Simulation summary

formula & space group & system & method & remark & result & experimental value \\
\hline
HfZrSi4C6 & Cm & - & PBEsol & - & lowest zone-centre optic mode frequency (negative when imaginary) 104.7 cm-1 & - \\
SrZrSO6 & P312 & +1.2% shear strain between [11-20] and [0001] & r2SCAN & - & lowest zone-centre optic mode frequency (negative when imaginary) 52.19 cm-1; average electronic part of the relative permittivity 3.475; zero-frequency electronic refractive index (directional average) 1.864 & - \\
YAgCu & I4mm & - & HSE06 & - & lowest zone-centre optic mode frequency (negative when imaginary) 109.1 cm-1 & - \\
Al$_2$B$_2$P$_3$As & P3m1 & shear strain of +4.5% between the [0001] and [11$\bar{2}$0] directions & r2SCAN & - & lowest zone-centre optic mode frequency (negative when imaginary) 68.80 cm-1 & - \\
Ta$_2$GeSi$_3$ & P4/nmm & - & PBEsol & - & lowest zone-centre optic mode frequency (negative when imaginary) 114.5 cm-1; basal-plane resistivity due to electron-phonon scattering at 300 K 9.323 uOhm cm; ρ$_{ph}$(300 K) along c 13.13 uOhm cm; electron-phonon mass enhancement parameter λ 0.275; mean free path l$_e$ of conduction electrons at 300 K 13.44 nm & TaGe0.5Si1.5 (alloy, P6222): resistivity 73 μΩ cm (298 K) \\
Al$_2$Zr$_2$Zn & I4/mmm & - & PET-MAD-S 1.6 (machine-learned potential) & - & lowest zone-centre optic mode frequency (negative when imaginary) 125.2 cm-1 & - \\
In$_2$Ga$_5$Sb$_7$ & R3m & - & r2SCAN & - & lowest zone-centre optic mode frequency (negative when imaginary) 24.27 cm-1 & - \\
MgLaAg2Al & I-4m2 & on the lattice of MgLaCu2Al & HSEsol & - & lowest zone-centre optic mode frequency (negative when imaginary) 96.32 cm-1 & - \\
In2Si2O7 & C2/m & -2.4% uniaxial strain along [010], other dimensions held & r2SCAN & - & lowest zone-centre optic mode frequency (negative when imaginary) 109.8 cm-1; average electronic part of the relative permittivity 3.208; zero-frequency electronic refractive index (directional average) 1.791 & - \\
Cs$_5$AgCl$_4$ & I4/mmm & [001] axis strained uniaxially by +0.8% & r2SCAN & - & lowest zone-centre optic mode frequency (negative when imaginary) 15.37 cm-1 & - \\
TiNbGe$_4$ & F222 & - & HISS & - & lowest zone-centre optic mode frequency (negative when imaginary) 105.6 cm-1 & - \\
FeBi2 & I4/mcm & - & HSE06 & doubtful: the result may have an error that comes from the set-up or the analysis & lowest zone-centre optic mode frequency (negative when imaginary) -418.6 cm-1 & - \\
MgSc$_2$HfN$_4$ & P2/m & [100] axis strained uniaxially by +2% & r2SCAN & - & lowest zone-centre optic mode frequency (negative when imaginary) 113.4 cm-1 & - \\
KLa$_2$NbO$_6$ & C2/m & (001) in-plane biaxial strain of +2% & r2SCAN & - & lowest zone-centre optic mode frequency (negative when imaginary) 84.58 cm-1 & - \\
NaBi$_2$TaO$_6$ & R3 & (10$\bar{1}$0) in-plane biaxial strain of -3% & r2SCAN & - & lowest zone-centre optic mode frequency (negative when imaginary) 75.48 cm-1; average electronic part of the relative permittivity 5.131; zero-frequency electronic refractive index (directional average) 2.265 & - \\
tetradymite Bi$_2$Te$_2$S & - & shear strain of +1.12% between the [1$\bar{1}$00] and [0001] directions & r²SCAN+rVV10 & - & lowest zone-centre optic mode frequency (negative when imaginary) 35.80 cm-1 & - \\